| Compound | Space group | Case | Functional | Formation enthalpy [eV per atom] | experimental value |
|---|---|---|---|---|---|
| Cu3VO4 (copper(I) orthovanadate) | I-42m | - | r2SCAN | -1.3 | - |
| MgIn2Te4 (magnesium indium telluride) | R-3m | - | HSE06+D3 | -0.6 | - |
| Sr2MgMoO6 | I4/m | - | r2SCAN | -2.9 | - |
| Cs2Th2As3 | P-6m2 | - | rev-vdW-DF2 | -0.9 | - |
| HoIr2P2 | P-3m1 | - | r2SCAN | -1.1 | - |
| C1b MnAuSn | - | - | r2SCAN | -0.3 | - |
| AcW4Mo2N9 | Cm | - | r2SCAN | -0.7 | - |
| NaYNiGa3 | I-4m2 | - | r2SCAN | -0.4 | - |
| Li3InSe2Cl2 | P-4m2 | - | r2SCAN+rVV10 | -1.6 | - |
| ZrIr2Pt | P4/mmm | - | r2SCAN | -0.9 | - |
| Sr12PbBi5PtSc5O36 | P1 | - | r2SCANh | -2.5 | - |
| MoO3 (molybdic anhydride) | C2 | - | r2SCAN | -2.0 | MoO3 (MoO3 type, Pnma): formation enthalpy -745.6 kJ/mol (298 K) |
| HfSe5 | Cmcm | - | r2SCAN+D4 | -0.8 | - |
| NaPt2Al4 | R-3m | - | PBEsol | -0.6 | - |
| Ta3Cr2Si3B | P6_3/mcm | - | r2SCAN | -0.6 | - |
| Sr3LaO4 | P4/mmm | - | r2SCAN+rVV10 | -3.0 | - |
| BaPbSnTeSe2 | Cm | - | r2SCAN+rVV10 | -1.1 | - |
| PbSc2S4 | Cmcm | - | r2SCAN | -1.8 | - |
| Ba2Bi2O5 | P-3 | - | r2SCAN | -2.0 | - |
| K3Ba5Pt4Zn3C12P | P3m1 | - | r2SCAN+rVV10 | -0.4 | - |
| Cd3ZnBe2S6 | I-42d | - | r2SCAN+rVV10 | -0.9 | - |
| LiNb8O9 | Pmmm | - | r2SCAN | -2.2 | - |
| SiTe2 (silicon ditelluride) | I-4 | - | r2SCAN | -0.1 | - |
| BaSr2ONF | Pnma | non-spin-polarized | HSE06 | -2.1 | - |
| Heusler Ru2HfSn | - | - | r2SCANh | -0.8 | - |
| MgPt3Al4 | R-3m | - | r2SCAN | -1.0 | - |
| Hf16Ni31AgAl16 | I-43m | - | r2SCAN | -0.6 | - |
| LaBiAl2O6 | Cmc21 | - | r2SCAN | -2.9 | - |
| Ag3Cr2O8 | P2_1/c | - | r2SCAN | -1.2 | - |
| Mo3Pd25In4 | Fm-3m | - | r2SCAN | -0.3 | - |
| CsKSi2 | I4_1/acd | - | r2SCAN+rVV10 | -0.1 | - |
| Sr3LaAl8 | Pmma | - | r2SCAN | -0.3 | - |